DFT results

We ran r2SCAN + SOC on C15H15Cl2N3O4 [P-1] and found that its valence-band spin splitting is 0.00 meV, its α (VB spin splitting) is 0.00 eV Å, its conduction-band spin splitting is 0.00 meV and its CB spin-splitting coefficient α is 0.00 eV Å. We ran r2SCAN + SOC on Ca4AsCl5 [#12] and found that its valence-band spin splitting is 0.00 meV, its α (VB spin splitting) is 0.00 eV Å, its conduction-band spin splitting is 0.00 meV and its CB spin-splitting coefficient α is 0.00 eV Å.